DFT results

## clean Ru(0001) vs. amorphous HfO2 with 6.7 OH/nm², initial uptake of tetrakis(dimethylamido)titanium with no inhibitor, under 10 Pa of precursor
transition-state theory on optB88-vdW//r2SCAN+rVV10 (no better than guessing on published processes) results
remark: r2SCAN+rVV10 missed its lab check on sticking probabilities; first steps on ideal surfaces, not a film's selectivity; one patch of a glass that a learned potential made; this approach missed its lab check on selectivity; uptake on Ru(0001) may be too high
log10 of the uptake rate on Ru(0001) over that on HfO2 (150 °C): 0.0
log10 of the uptake rate on Ru(0001) over that on HfO2 (250 °C): 0.0
log10 of the uptake rate on Ru(0001) over that on HfO2 (350 °C): 0.0